{"compound": "As_Si point defect with 5 Ti, 1 Ge and 2 Si neighbours in amorphous Ti0.62(Si,Ge)0.38 at its contact with the Si0.5Ge0.5 substrate (site 4 of sample 2)", "method": "r²SCAN", "volume added by the dopant [Å³]": 6.04, "energy left once the dopant is taken out [eV]": -0.036, "volume change left once the dopant is taken out, in size [Å³]": 1.6}
{"compound": "O2 on the rhodium (111) surface at an oxygen coverage of 3/8 monolayer (oxygen placed next to the pair)", "method": "BEEF-vdW (VASP)", "O2 dissociation barrier [eV]": 0.35, "O2 dissociative adsorption energy [eV]": -1.74, "work function before O2 arrives [eV]": 6.29}
{"compound": "O/Mo(110) system after a total O2 exposure of 1000 L at T = 250 K", "method": "kinetic Monte Carlo on the mean of r2SCAN and BEEF-vdW", "oxygen coverage [ML]": 1}
{"compound": "Si(110)/SiO2 interface structure D with S moving along Si³⁺-O-Si³⁺ (across site 13, θ(Si-O-Si) = 137°)", "method": "HSE06 (VASP, on a learned potential's structure, mesh: 2)", "formation energy relative to the atom in crystalline Si [eV]": 1.23}
{"compound": "B hopping along Si¹⁺-Si¹⁺-O at a Si(110)/SiO2 interface, model A (entry 30: Si-Si 2.36 Å, Si-O-Si 143°) at -1.2% strain", "method": "r2SCAN (VASP, relaxed, arrangements: 3, test path: True)", "migration barrier [eV]": 1.01}
{"compound": "copper Σ5(210) boundary with an interstitial oxygen impurity at site #3", "method": "r2SCAN (CP2K, on a learned potential's structure, mesh ang: 28, transmission mesh ang: 130)", "specific resistance [fΩ m²]": 1.249}
{"compound": "B for Si in the film (site 3, with 2 Ti and 4 Si as neighbours) at a contact of amorphous Ti0.33Si0.67 on Si, sample 3", "method": "r2SCAN (our DFT code, on VASP's structure)", "segregation energy from the bulk [eV]": -0.37, "shift of the electron barrier [eV]": 0.03}
{"compound": "Σ3(112) twin boundary in Mo with O occupying interstitial position 1", "method": "r2SCAN (our DFT code, on a learned potential's structure, mesh ang: 32)", "segregation energy per defect [eV]": -1.66}